Computed values

At the r2SCAN+rVV10 level, R-3m KPrS2(10-14) on P42/mnm SnO2(101) shows a work of separation W_sep of 0.953 J/m2, a minimum interfacial distance of 2.40 Å and an interfacial dipole shift of -1.72 eV.

According to r2SCAN+rVV10, a rhombohedral ZrCl₂ (0001)/cubic Si (111) stack has a minimum interfacial distance of 3.43 Å.

According to HSE06 with spin–orbit coupling, the Al₀.₉₃₇₅Ga₀.₀₆₂₅N/Al₀.₃₇₅Ga₀.₆₂₅N heterojunction grown on AlN(0001) (remark: this method failed a lab check: barrier for holes) has a valence band step from Al₀.₃₇₅Ga₀.₆₂₅N to Al₀.₉₃₇₅Ga₀.₀₆₂₅N of -0.505 eV.

According to r2SCAN+rVV10, a cubic YPt₃ (100)/tetragonal Hf₅Te₄ (110) stack has a work of separation W_sep of 2.63 J/m2, a minimum interfacial distance of 2.55 Å and a contact potential difference Φ(YPt₃) − Φ(Hf₅Te₄) of 1.63 eV.

At the r2SCAN+rVV10 with HSE06 band edges level, ferroelectric orthorhombic HfO₂ (100) with a sillenite Bi₁₂GeO₂₀ (100) overlayer, fit 2 shows a valence band step from HfO₂ to Bi₁₂GeO₂₀ of 1.20 eV and a conduction band step from HfO₂ to Bi₁₂GeO₂₀ of -1.47 eV.

According to r2SCAN+rVV10 with HSE06 band edges, tetragonal Sr₃SiO₅ (101) covered by AlB2-type YbSi₂ (112̄0) (remark: this method failed a lab check: a barrier's change between two metals on one substrate) has an n-type Schottky barrier of 2.22 eV and a p-type Schottky barrier of 3.40 eV.

At the r2SCAN+rVV10 with HSE06 band edges level, Pnma SnS(100) on P63/mmc SrIn2P2(10-10) shows a valence band step from SrIn₂P₂ to SnS of -1.57 eV and a conduction band step from SrIn₂P₂ to SnS of -1.34 eV.

According to r2SCAN+rVV10 with HSE06 band edges, wurtz-stannite Cu₂CdSiSe₄ (110) with an orthorhombic InGaN₂ (010) [wurtzite (10-10)] overlayer, fit 2 has a valence band step from Cu₂CdSiSe₄ to InGaN₂ of -0.245 eV and a conduction band step from Cu₂CdSiSe₄ to InGaN₂ of -0.224 eV.

At the r2SCAN+rVV10 level, a tetragonal Ta₃B₂ (100)/cubic Li₂Te (110) stack (remark: this method failed a lab check: work of separation) shows a work of separation W_sep of 1.28 J/m2.

According to r2SCAN+rVV10, a pyrochlore Bi₂Ir₂O₇ (111)/rhombohedral InSe (0001) stack has a minimum interfacial distance of 2.60 Å and an interfacial dipole shift of -0.274 eV.

At the r2SCAN+rVV10 level, Cmc21 Bi2GeO5(100) on Pm-3m TlCl(100) shows a work of separation W_sep of 0.300 J/m2, a minimum interfacial distance of 2.74 Å and an interfacial dipole shift of 0.514 eV.

At the r2SCAN+rVV10 with HSE06 band edges level, rhombohedral NiCl₂ (0001) with a rhombohedral CrCl₃ (0001) overlayer shows a valence band step from NiCl₂ to CrCl₃ of -0.206 eV and a conduction band step from NiCl₂ to CrCl₃ of -0.527 eV.

According to r2SCAN with HSE06 band edges, an Yb₃Ge₅/InGaAs₂ (110) stack (remark: this method failed a lab check: a barrier's change between two contacts on one III–V crystal; this method failed a lab check: a barrier's change between two nitrides or other such compounds on Si or Ge) has an n-type Schottky barrier of -0.237 eV and a p-type Schottky barrier of 0.756 eV.

According to r2SCAN+rVV10, an α-BiNbO₄ (110)/monoclinic BiVO₄ (110) stack has a minimum interfacial distance of 2.16 Å.

At the r2SCAN+rVV10 level, an α-Pt₂Si (112)/rhombohedral Ni₃S₂ (011̄2) stack, fit 4 shows a work of separation W_sep of 2.06 J/m2, a minimum interfacial distance of 2.26 Å and a contact potential difference Φ(Pt₂Si) − Φ(Ni₃S₂) of 0.218 eV.

At the r2SCAN+rVV10 level, a trigonal NiTe₂ (0001)/orthorhombic CaAg (001) stack shows a work of separation W_sep of 1.54 J/m2, a minimum interfacial distance of 2.73 Å and a contact potential difference Φ(NiTe₂) − Φ(CaAg) of 1.48 eV.

According to r2SCAN+rVV10, a cubic SrPd₂ (110)/SiC (110) (F4̄3m) stack has a minimum interfacial distance of 2.26 Å and an interfacial dipole shift of -1.43 eV.

At the DFT-r2SCAN level, a TiSi/GaSb (110) stack shows an interface energy per unit area of 1.04 J/m2.

According to r2SCAN+rVV10 with HSE06 band edges, tetragonal SrS₂ (112) with a double perovskite Ca₃WO₆ (001) overlayer has a valence band step from SrS₂ to Ca₃WO₆ of -2.65 eV and a conduction band step from SrS₂ to Ca₃WO₆ of -0.409 eV.

At the r2SCAN+rVV10 with HSE06 band edges level, cubic SrN₂O₆ (110) with a trigonal Si₃N₄ (101̄0) overlayer shows a valence band step from SrN₂O₆ to Si₃N₄ of 2.55 eV and a conduction band step from SrN₂O₆ to Si₃N₄ of 2.92 eV.

At the r2SCAN+rVV10 level, a fcc Pb (110)/γ-Sr₂GeSe₄ (100) stack shows a minimum interfacial distance of 2.95 Å and an interfacial dipole shift of 0.826 eV.

According to r2SCAN+rVV10 with HSE06 band edges, cubic Ge (110) with a fluorite CaF₂ (110) overlayer, fit 2 has a valence band step from Ge to CaF₂ of -6.57 eV and a conduction band step from Ge to CaF₂ of 2.26 eV.

According to r2SCAN+rVV10 with HSE06 band edges, Pnma Sr2Ge(100) on Fm-3m SnTe(100) has a valence band step from SnTe to Sr₂Ge of -0.509 eV and a conduction band step from SnTe to Sr₂Ge of 0.0194 eV.

At the r2SCAN+rVV10 with HSE06 band edges level, Fm-3m TaC(100) on Fm-3m K2O(111) (remark: this method failed a lab check: a barrier's change between two metals on one substrate) shows an n-type Schottky barrier of 2.51 eV and a p-type Schottky barrier of 0.706 eV.

At the r2SCAN+rVV10 level, the (130) face of Bi2 Ca1 (Cmcm) shows a γ_surf of 0.57 J/m2.

According to DFT-r2SCAN, Al3 Fe1 Tm2 (P6₃/mmc) has an energy liberated by reaction with solid Al of 0.69 eV per Al atom and a first-step aluminum uptake by weight of starting material of 6.8 %.

At the r2SCAN+rVV10 with HSE06 band edges level, F-43m ZnTe(110) on Pbcm PbO(100) shows a valence band step from PbO to ZnTe of 0.185 eV and a conduction band step from PbO to ZnTe of -0.681 eV.

According to r2SCAN+rVV10, a hexagonal CuScO₂ (112̄2)/cubic Ge (110) stack, fit 2 has a work of separation W_sep of 1.39 J/m2, a minimum interfacial distance of 1.84 Å and an interfacial dipole shift of -0.665 eV.

According to r2SCAN+rVV10 with HSE06 band edges, trigonal CaMg₂Sb₂ (101̄1) with a cubic CaTe (100) overlayer has a valence band step from CaMg₂Sb₂ to CaTe of -1.07 eV and a conduction band step from CaMg₂Sb₂ to CaTe of -0.218 eV.

At the DFT-r2SCAN level, GeSi7 (R3m) shows a modulus of rigidity of 67 GPa and a Young's modulus of 163 GPa.

According to r2SCAN+rVV10 with HSE06 band edges, trigonal BaMg₂Bi₂ (0001) covered by cubic TiN (100) (remark: this method failed a lab check: a barrier's change between two metals on one substrate) has an n-type Schottky barrier of 0.235 eV.

At the HSE06 with r2SCAN's spin-orbit shift level, monolayer LaOBr stacked on monolayer antimonene shows a theoretical energy gap of antimonene of 1.47 eV and a theoretical energy gap of LaOBr of 5.54 eV.